Task: estimate the HISS result for Va_Si in zircon-type O4SiZr (N↑ − N↓ equivalent to 0 μB at q = -2 and 1 μB at q = -3, higher-lying local minimum at q = -3) (remark: one charge is never the lowest (negative U); this method missed its lab check).
Answer: (3-/2-) CTL above the VBM 6.47 eV and (3-/2-) CTL below the CBM 0.94 eV

Task: estimate the r²SCAN+rVV10//rev-vdW-DF2 result for the elementary step Ti(C6H6)2* → Ti(C6H6)* + C6H6* on TiN(100) with mixed N/Ti termination (remark: this method puts whole depositions too far uphill).
Answer: ΔEr (each adsorbed species calculated separately) 0.23 eV

Q: What does r²SCAN ΔSCF give for a Zn atom (with a share of the trapped electrons; neighbours O at 1.99, 2.02 and 2.31 Å; nearest metal Zn at 2.42 Å; 3.27 Å from the defect) at interstitial H (charge -1; as a hydroxyl; nearest metals Zn at 2.5 Å, Zn at 2.5 Å, Zn at 3.3 Å, Zn at 3.4 Å and Zn at 3.6 Å) in amorphous GaZnO_x (Ga/Zn = 1/5) (remark: not checked against measurements; a learned potential made the glass; it may ionize in a larger cell; metals trap two of the electrons, and in HSE06 such forms are almost never as stable as charge +1; without the cell's charged background, about 0.2 eV higher per unit of positive charge)?
A: The Zn 2p binding energy relative to the average for zinc in the defect-free film is -0.25 eV.

Task: estimate the optB88-vdW//rev-vdW-DF2 result for bond scission in adsorbed NHNH to give 2 NH* on Pt(111) (remark: not checked against measurements).
Answer: ΔEr (each adsorbed species calculated separately) -1.20 eV